{"formula": "PaOsAl2", "sg": "P21/m", "xc": "r2SCAN", "net magnetization [μ_B/atom]": 0.00}